First-principles data

crystal & space group & method & result \\
\hline
Mn3 Sb1 & I4/mmm & r2SCAN & mass density 7.41 g/cm^3; cohesive energy of the solid 3.13 eV atom⁻¹; DOS at the Fermi level 0.458 per eV per atom \\
Sc1 Se1 Zn1 & P4/nmm & r2SCAN & total magnetic moment per atom 0.00 μB/atom \\
Cs1 F8 O1 P1 & P-1 & HSE06 & calculated VBM–CBM gap 6.02 eV \\
F2 Nb1 O2 Rb1 & Pc & r2SCAN & total magnetic moment per atom 0.00 μB/atom \\